Relaxed structures from a DFT study of Zn substituting for Cu at the coincidence interface of Al-terminated θ-CuAl2(001) with TiN(001)

They can include metastable forms and reference structures, such as a clean host or a free molecule. Learned potentials proposed many of the starting structures, and made any amorphous part.

A periodic cell (Al48Cu23N32Ti32Zn), relaxed in r2SCAN with the first 28 atoms held:
136
Lattice="6.0007 6.0007 0 -6.0007 6.0007 0 0 0 23.5933" pbc="T T T"
N 0.002 0.001 19.098
Ti 1.493 1.511 19.114
N -2.999 3.001 19.098
N 0.002 3.002 19.076
N 3.002 3.002 19.098
Ti -4.49 4.511 19.114
Ti -1.49 4.492 19.114
Ti 1.511 4.511 19.114
N -2.999 6.002 19.076
N 0.002 6.002 19.098
N 3.002 6.002 19.076
Ti -1.508 7.493 19.114
Ti 1.493 7.511 19.114
Ti 4.493 7.493 19.114
N 0.002 9.002 19.076
Ti -1.49 10.494 19.114
Cu 0.002 0.001 21.013
Cu -2.999 3.001 21.013
Cu 3.002 3.002 21.013
Cu 0.002 6.002 21.013
Al 0.997 2.007 22.212
Al -0.994 3.996 22.212
Al -3.994 5.007 22.212
Al 2.007 5.007 22.212
Al -2.004 6.997 22.212
Al 3.997 6.997 22.212
Al 0.997 8.007 22.212
Al -0.994 9.998 22.212
Al -0.955 2.041 1.012
Al 0.955 3.955 1.01
Al -2.044 5.043 1.011
Al 3.956 5.045 1.011
Al -3.955 6.962 1.01
Al 2.045 6.963 1.012
Al -0.954 8.043 1.011
Al 0.956 9.957 1.01
Cu -2.999 3.002 2.221
Cu 3.001 3.002 2.217
Cu -6 5.999 2.216
Cu 0.001 6 2.216
Al 0.964 2.035 3.403
Al -0.963 3.965 3.406
Al -3.962 5.037 3.405
Al 2.039 5.035 3.405
Al -2.04 6.965 3.401
Al 3.961 6.963 3.401
Al 0.962 8.036 3.404
Al -0.964 9.966 3.405
Cu -0.001 0 4.615
Cu 2.999 2.998 4.622
Cu -0.001 6.001 4.615
Cu 2.999 8.999 4.625
Al -0.963 2.043 5.814
Al 0.955 3.956 5.816
Al -2.044 5.033 5.813
Al 3.954 5.038 5.816
Al -3.956 6.958 5.816
Al 2.043 6.963 5.814
Al -0.958 8.047 5.816
Al 0.96 9.96 5.814
Cu -0.003 6.002 7.031
Cu 5.998 6.001 7.031
Cu 2.998 2.999 7.051
Cu 2.999 9 7.053
Al 0.883 2.046 8.113
Al 2.044 5.111 8.115
Al -2.056 6.881 8.111
Al -0.889 9.956 8.117
Al -0.952 3.952 8.159
Al -3.956 5.048 8.158
Al 3.944 6.945 8.154
Al 0.947 8.05 8.155
Zn -3.007 8.993 9.51
Cu -0.007 5.997 9.554
Cu 5.992 5.999 9.553
Cu 2.992 8.996 9.57
Al -1.46 1.549 10.778
Al 1.441 4.495 10.79
Al -1.572 4.559 10.774
Al 4.479 4.561 10.788
Al -4.523 7.461 10.791
Al -1.461 7.495 10.791
Al 1.532 7.458 10.778
Al 1.434 10.442 10.776
N -1.508 4.5 12.743
N 1.491 4.502 12.749
N 4.494 4.501 12.749
N -1.507 7.501 12.749
N 1.494 7.5 12.746
N 4.493 7.503 12.744
N 1.492 10.501 12.743
N 1.492 1.498 12.751
Ti -0.007 3.002 12.848
Ti -3.011 6.001 12.847
Ti 2.995 6 12.848
Ti -0.009 9 12.848
Ti 2.995 3 12.858
Ti -0.007 5.999 12.862
Ti 5.994 5.999 12.863
Ti 2.995 9.001 12.855
Ti 1.494 1.499 14.878
N -0.005 3 14.897
N 2.996 3.001 14.896
Ti -1.507 4.5 14.875
Ti 1.493 4.502 14.877
Ti 4.496 4.502 14.877
N -3.005 6 14.897
N -0.004 6.001 14.903
N 2.996 6.001 14.897
N 5.997 6.001 14.902
Ti -1.503 7.5 14.877
Ti 1.496 7.5 14.876
Ti 4.494 7.503 14.875
N -0.004 9.001 14.897
N 2.996 9.001 14.898
Ti 1.496 10.499 14.875
Ti -0.001 0 17.007
N 1.497 1.503 17.04
Ti 0.001 3 17.006
Ti 2.999 3 17.007
N -4.5 4.503 17.039
N -1.5 4.5 17.039
N 1.501 4.503 17.039
N 4.501 4.5 17.04
Ti -3 6.001 17.006
Ti -0.001 6.001 17.007
Ti 3.001 5.999 17.005
N -1.503 7.499 17.04
N 1.497 7.504 17.039
N 4.497 7.5 17.039
Ti -0.001 9.002 17.006
Ti 2.999 9.001 17.006
Cu 0.001 0.001 23.416
Cu -3 3.003 23.416
Cu 3.001 3.003 23.416
Cu 0 6.002 23.416

A slab (Al48Cu23N32Ti32Zn), relaxed in r2SCAN with the first 28 atoms held:
136
Lattice="6.0007 6.0007 0 -6.0007 6.0007 0 0 0 34.26" pbc="T T F"
N 0.001 3.001 12.831
N -2.999 6.002 12.831
N 3.002 6.001 12.831
N 0.001 9.002 12.831
N 0.001 0.001 12.852
Ti 1.492 1.51 12.868
N -2.999 3.001 12.852
N 3.002 3.001 12.852
Ti -4.491 4.51 12.868
Ti -1.49 4.492 12.868
Ti 1.51 4.51 12.868
N 0.001 6.001 12.852
Ti -1.508 7.493 12.868
Ti 1.492 7.511 12.868
Ti 4.493 7.492 12.868
Ti -1.49 10.493 12.868
Cu 0.001 0.001 14.768
Cu -2.999 3.001 14.768
Cu 3.002 3.001 14.768
Cu 0.001 6.001 14.768
Al 0.996 2.006 15.966
Al -0.994 3.996 15.966
Al -3.994 5.006 15.966
Al 2.007 5.006 15.966
Al -2.004 6.997 15.966
Al 3.997 6.996 15.966
Al 0.996 8.007 15.966
Al -0.994 9.997 15.966
N -1.5 1.501 6.492
N 1.5 1.501 6.494
N -4.5 4.501 6.492
N -1.5 4.501 6.493
N 1.501 4.501 6.492
N 4.501 4.501 6.494
N -1.5 7.502 6.492
N 1.501 7.502 6.493
Ti 0 0.001 6.655
Ti -3 3.001 6.655
Ti 0 3.001 6.654
Ti 3.001 3.001 6.656
Ti -3 6.001 6.654
Ti 0 6.001 6.655
Ti 3.001 6.002 6.654
Ti 0.001 9.002 6.654
N 0.001 0.001 8.643
N -3 3.001 8.643
N 0.001 3.001 8.631
N 3.001 3.001 8.643
N -3 6.001 8.631
N 0.001 6.001 8.643
N 3.001 6.001 8.631
N 0.001 9.002 8.63
Ti -1.5 1.5 8.662
Ti 1.501 1.502 8.662
Ti -4.499 4.502 8.662
Ti -1.499 4.5 8.662
Ti 1.501 4.502 8.662
Ti 4.501 4.5 8.662
Ti -1.5 7.501 8.662
Ti 1.501 7.502 8.662
Ti 0.001 3.001 10.745
Ti -2.999 6.001 10.745
Ti 3.001 6.002 10.745
Ti 0.001 9.002 10.745
Ti 0.001 0.001 10.752
N 1.499 1.502 10.803
Ti -2.999 3.001 10.753
Ti 3.001 3.001 10.751
N -4.498 4.503 10.803
N -1.498 4.5 10.802
N 1.503 4.503 10.803
Ti 0.001 6.001 10.752
N -1.501 7.5 10.803
N 1.5 7.503 10.802
N 4.5 7.5 10.803
N -1.498 10.5 10.803
Cu 0.002 0 17.173
Cu -2.999 3.001 17.165
Cu 3.002 3.001 17.181
Cu 0.002 6.001 17.173
Al -0.951 2.045 18.345
Al -2.044 5.046 18.343
Al 2.047 6.957 18.343
Al 0.954 9.957 18.345
Al 0.955 3.954 18.358
Al 3.954 5.044 18.357
Al -3.951 6.959 18.357
Al -0.953 8.048 18.358
Cu 0.002 0.001 19.568
Cu -2.999 3.001 19.552
Cu 3.002 3.001 19.587
Cu 0.001 6.001 19.567
Al -0.953 3.96 20.724
Al -3.957 5.045 20.723
Al 3.96 6.958 20.723
Al 0.956 8.043 20.724
Al 0.968 2.041 20.757
Al 2.042 5.034 20.753
Al -2.039 6.969 20.753
Al -0.965 9.962 20.757
Cu 0.002 0.001 21.95
Cu -2.999 3.001 21.923
Cu 0.001 6.001 21.949
Cu 3.002 3.001 21.998
Al -0.937 2.054 23.108
Al -2.051 5.064 23.107
Al 2.054 6.939 23.107
Al 0.94 9.949 23.108
Al 0.987 3.967 23.175
Al 3.97 5.014 23.177
Al -3.967 6.988 23.177
Al -0.984 8.036 23.175
Cu 0.001 0.001 24.343
Cu -2.999 3.001 24.285
Cu 0.001 6.001 24.34
Cu 3.002 3.001 24.474
Al -0.945 3.94 25.45
Al -3.933 5.054 25.45
Al 3.936 6.949 25.449
Al 0.948 8.063 25.45
Al 0.929 2.024 25.56
Al 2.028 5.074 25.557
Al -2.025 6.929 25.557
Al -0.926 9.979 25.56
Cu -2.999 3.001 26.699
Cu 0.002 0.001 26.809
Cu 0.001 6.001 26.807
Zn 3.002 3.001 27.065
Al -1.047 2.008 27.768
Al 0.723 3.894 27.76
Al -2.001 4.948 27.775
Al 3.891 5.284 27.761
Al -3.888 6.72 27.761
Al 2.004 7.055 27.775
Al -0.72 8.109 27.76
Al 1.049 9.995 27.768
